Calculated properties

| Compound | Space group | Case | Method | Remark | Result |
|---|---|---|---|---|---|
| orthorhombic HfO₂ | Pca2₁ | point defect Oᵢ, charge -1, spin 1/2, about C1 symmetry, nucleus: O with 3 Hf at 2.05 to 2.14 Å, 2.48 Å from the atom with the most spin | HSE06 | this charge is never the stable one; the electron may be partly the host's own | ¹⁷O principal hyperfine coupling constant (smallest in magnitude) -0.95 MHz; intermediate-magnitude principal value of the ¹⁷O hyperfine tensor -1.07 MHz; largest-magnitude principal value of the ¹⁷O hyperfine tensor -16.5 MHz; core contribution to the ¹⁷O Fermi contact term 4.14 MHz |
| oxygen vacancy in amorphous InGaZnO₄ | - | Fermi energy at EC, chemical potential set by ½O₂ | DD-PBE0 | a learned potential made the glass; not checked against measurements; some of its traps are shallow in r2SCAN, and may ionise in a larger cell | formation energy standard deviation among defect sites, charge 0 0.48 eV |